Calculated properties

cubic Y2O3 [Ia-3], N on O's site next to a vacancy of Y, charge -1, spin 1/2, on the Y site with 6 O at a mean 2.28 Å, about C1 symmetry, nucleus: Y with 6 O at 2.22 to 2.37 Å, 3.31 Å from the atom with the most spin | DD-PBE0 on HSE06 geometries (remark: this charge is never the stable one; the isotropic part lacks core polarization) | isotropic hyperfine constant a of yttrium-89: -1.12 MHz | ⁸⁹Y dipolar hyperfine coupling constant T (A∥ = A$_{iso}$ + 2T): -0.38 MHz
tantalum boride TaB$_{2}$ [P6/mmm], K diffusing by the vacancy mechanism, replacing tantalum, with a tantalum-site vacancy as its partner | r²SCAN (remark: not checked against measurements; the ideal crystal is unstable in this method; activation energies built on it missed their lab check) | activation energy for migration within the (001) plane: 6.43 eV | E$_{m}$ (3D), upper bound: 9.07 eV | highest saddle-point energy for solute jumps, relative to the most stable solute–vacancy pair: 3.65 eV
adsorbate-free Ir(111), band of the bend of CH bonded to two C and Ir (mixed with the C-C stretch of CH bonded to two C and Ir; the 3rd highest in wavenumber of 5 such; 2 modes per cell) at the reacting site before the step C5H5* + H* → CpH (earlier: CpH dissociates at a bond to H), computational cell 1.0 nm² in area | r2SCAN+rVV10 (remark: such values missed their lab check in r2SCAN+rVV10) | lower end of the band's harmonic frequency range: 1054 cm⁻¹ | harmonic wavenumber of the highest mode in the band: 1070 cm⁻¹
HCl/IrSi(011) (b < a < c setting, Si-terminated) with 12.7 F/nm² preadsorbed, slab area 1.57 × 10⁻¹⁴ cm² per cell | optB88-vdW//rev-vdW-DF2 (remark: the same calculation in rev-vdW-DF2 missed its lab check on clean surfaces; the surface itself rearranges; the layer rearranges into a lower form than its reference; the layer has a lower arrangement that the search missed; the search may have missed a lower arrangement of the layer; may include a further rebuilding of the surface; the layer is metastable) | E$_{ads}$ (negative if bound): -0.19 eV | adsorption energy relative to that on the clean surface (positive = destabilized): 0.17 eV
F-43m AlAs with [Be_Al] = 1.4×10²¹ cm⁻³ (6.25% of Al sites), periodic dopants in the neutral charge state, lattice vectors of the r2SCAN-relaxed undoped host, spin-orbit effects omitted | HSE06 on r2SCAN geometries (remark: not checked against measurements) | energy difference between the valence band edge and the Fermi level (E$_{v}$ − E$_{F}$): 0.239 eV | depth of the Fermi level below the CBM: 2.278 eV
amorphous In-Zn mixed oxide with a molar In-to-Zn ratio of 2:1, O atom (bonded to 3 In and 1 Zn at 1.97 to 2.28 Å), melt-quench model no. 8, without defects | r2SCAN with semicore states (remark: such values missed their lab check; a learned potential made the glass) | ¹⁷O QCC (C_Q): -2.11 MHz
anatase TiO2 [I41/amd], Y on Ti's site, charge 0, spin 1/2, about C2v symmetry | PBEsol on HSE06 geometries (remark: a lower, rearranged state exists) | total spin-up minus spin-down population of the O atoms: 1.05 electrons | total spin-up minus spin-down population of the Ti atoms: -0.05 electrons | total spin-up minus spin-down population of the Y atoms: 0.00 electrons
adsorbed Mo3 cluster on an α-cristobalite SiO$_{2}$(101) slab with areal densities of 2.4 nm⁻² for OSi(CH3)3 and 2.4 nm⁻² for OH | r2SCAN+rVV10 (remark: this method missed its lab check; reactions weren't searched for, so a lower one may exist) | relative energy of the surface-bond-cleaving geometry versus the lowest-lying intact geometry: -2.48 eV
C on O's site with added H near the interface of amorphous SiO2 on amorphous InGaZnO4, 1.2 Å into the amorphous SiO2 from interface 1 | HSE06 (remark: one site in one model; its depth differs with its charge) | integrated spin density in charge state +2: 1 μB | largest local magnetic moment by Hirshfeld analysis, on C, charge state +2: 0.60 μB
amorphous In-Ga mixed oxide with a molar In-to-Ga ratio of 1:5, Ga atom (bonded to 5 O; 3.44 Å from the defect) at interstitial H (charge -1; as H on metal; nearest metals Ga at 1.6 Å, In at 2.0 Å, In at 3.3 Å, Ga at 3.4 Å and Ga at 3.5 Å) | r²SCAN (remark: such values missed their lab check; a learned potential made the glass; usually not the lowest form at this charge) | ⁷¹Ga quadrupolar coupling constant C_Q: 14.5 MHz | EFG asymmetry parameter η: 0.60
ordered In$_{0.125}$Al$_{0.875}$N [Cm], O at an interstitial site, ordered phase of the alloy | HSE06 (remark: a lower state may be missing; the host's gap may be too narrow; this method missed its lab check) | charge-state transition level (0/+1) referenced to the VBM: 1.02 eV
initially bare Nb(110), after adsorbing 4.3 Br per nm², 0.92 nm² cell | r2SCAN+rVV10 | number of back bonds broken in the simulation cell: 0